First-principles data

Within hybrid DFT (HSE06), a V_O filled by two H in amorphous Ga-Zn-O, Ga:Zn = 5:1 (Fermi level at the CB minimum, reservoirs ½O₂ and ½H₂) (remark: a learned potential made the glass; not checked against measurements) is found to have a σ of the defect formation energy E^f over all sampled sites for q = +2 of 0.60 eV and a σ of the defect formation energy E^f over all sampled sites for q = 0 of 0.64 eV.